Calculations on one impact of a neutral 25 eV Ar atom on cristobalite (α) SiO<sub>2</sub>(101) holding 4.9 OCH<sub>3</sub> per nm² (incident along the normal, on a line that passes 2.00 Å from H 1.9 Å above the top and 1.51 Å from H 0.6 Å above the top, slab at 0 K, depths below the host's highest atom, negative above it) with r2SCAN molecular dynamics (remark: the total energy wasn't well conserved; one trajectory, not a mean) yield an instantaneous slab kinetic energy (t = 292.7 fs) of 4.41 eV.
With LC-ωPBE-D3(BJ)/SMD//B3LYP-D4, we obtain for HF-assisted hydrolysis of the Si–O bond in the SiO<sub>2</sub> cluster model Si(OH)<sub>2</sub>F-OSi(OH)<sub>3</sub> in aqueous solution (3 further explicit waters, etchant at 1 mol/L, associative path) (remark: this method missed its lab check; the change with temperature is unreliable) a log₁₀(k<sub>TST</sub>/s⁻¹) per bond (80 °C, [etchant] = 1 M) of 1.8.
With DFT (PBEsol), we obtain for the polar Pca2₁ phase of HfO<sub>2</sub> with 6.25 cat.% Sc and compensating vacancies on 1.56% of O sites ((001) film at -2% biaxial strain, one quasi-random Hf30Sc2O63 cell, uniform polarization reversal with oxygen crossing the cation planes, through Pbcm) (remark: the same calculation in r2SCAN+rVV10 missed its lab check; real films switch at far lower fields) an E<sub>c</sub>,int from the path's maximum slope, forward direction of 21.1 MV/cm and an E<sub>c</sub> (intrinsic, max. path slope, backward) of 22.5 MV/cm.
With DFT (PBEsol), we obtain for the Ti–vacancy pair moving on the Ta sublattice in Ta (tantalum) (Im-3m) (path: the lowest for long-range travel) (remark: a rival form or path lies close; this method missed its lab check) a ΔP<sub>min</sub>, lowest principal value of the transition-state elastic dipole tensor less the orientational average of the ground-state one (P > 0 for expansion) of -4.2 eV, a ΔP<sub>2</sub> (ΔP<sub>1</sub> ≤ ΔP<sub>2</sub> ≤ ΔP<sub>3</sub>), principal values of the saddle-point elastic dipole minus the orientation-averaged ground-state dipole, positive = expansive of 1.4 eV and a largest eigenvalue of ΔP<sub>ij</sub> = P<sub>ij</sub>(saddle) − ⟨P<sub>ij</sub>(ground state)⟩ averaged over orientations (positive for lattice expansion) of 2.0 eV.